Simulation summary

Ga3InSe3S, neutral point defect V_Se (next to 1 Ga and 2 In) in a sheet, 32-atom cell, from the pure elements
functional: BLYP
remark: doubtful: it includes the strain energy of another functional's geometry
defect formation energy: 1.04 eV

(100) orthorhombic PdK2S2 surface (No. 71), 10.8 Å film
functional: SCAN+rVV10
remark: doubtful: it includes the strain energy of another functional's geometry
surface energy σ: 1.04 J/m^2